DFT results

Within vdW-DF3-opt2, tetradymite-type Sb<sub>2</sub>Te<sub>2</sub>Se is found to have a density of 6.25 g/cm³ and an E<sub>hull</sub> (compound itself excluded from the hull) of -10 meV atom⁻¹.
Within DFT (r2SCAN), trirutile ZnSb<sub>2</sub>O<sub>6</sub> is found to have a density of 6.60 g/cm³, an E<sub>hull</sub> (compound itself excluded from the hull) of -117 meV atom⁻¹ and a crystal binding energy relative to isolated atoms of 4.23 eV per atom. Experiment gives it a density of 6.64 g/cm³ (ordonezite).